Simulation summary

| Crystal | Space group | Case | measured | Theory | Remark | Result |
|---|---|---|---|---|---|---|
| Al2BaO6Ti | R-3, no. 148 | - | - | r2SCAN | - | lattice constant a 4.978 Å; lattice constant c 18.83 Å; density 4.131 g/cm³; mean distance to the nearest neighbour 1.967 Å |
| Cd3S2Se4Zn3 | P3m1, no. 156 | - | - | r²SCAN+D3(BJ)-ATM | - | hole mass (harmonic mean over directions) 0.373 m_e |
| AsB3PSb | Cm, no. 8 | uniaxially strained by -1.6% along [100] | - | PBEsol | - | computed band gap 0.6 eV |
| AsIrO4 | I41md, no. 109 | - | - | r2SCAN | - | volume 10 Å³/atom |
| LiPSr | P-6m2, no. 187 | -2.4% (11-20) biaxial strain | - | CHGNet 0.3.0 (machine-learned potential) | - | volume 22 Å³/atom |
| CuInSb2 | P2/m, no. 10 | lattice parameters set to InAuSb2 values | - | r2SCAN | - | density of states within about 0.2 eV of the Fermi level 0.472 states/eV per atom; Drude plasma energy (mean over directions) 6.188 eV; resistivity times mean free path, ρλ (mean over directions) 12.10 10⁻¹⁶ Ω m² |
| B4GaMo | P6/mmm, no. 191 | - | - | r2SCAN | - | density 6.105 g/cm³; mean distance to the nearest neighbour 1.994 Å; lattice constant a 3.000 Å; lattice constant c 7.290 Å; mean distance from the Ga site to its 12 nearest neighbours 2.620 Å |
| Cu2K2S4Th | C2/m, no. 12 | +1.5% (100) biaxial strain | - | r2SCAN | - | longest distance from K to its first shell of neighbours 3.729 Å; strain normal to the (100) plane -0.773 % |
| AgBCuGaO4 | I-4, no. 82 | - | - | HISS | - | volume 10 Å³/atom |
| Ba2O9SrW2 | R-3m, no. 166 | - | - | r²SCAN+D3(BJ) | doubtful: it includes the strain energy of another functional's geometry | energy of formation -3.0 eV/atom |
| 2H-CuO2Y | P63/mmc, no. 194 | uniaxial [0001] strain of +1.6%, laterally clamped | unstrained CuO2Y (phase not stated): optical gap = 3.5 eV | DD-RSH-CAM | - | computed band gap 5.0 eV |
| Al2Zr | P6/mmm, no. 191 | uniaxially strained by -3% along [1-100] | - | PBEsol | doubtful | energy relative to the unstrained cell 9.509 meV/atom |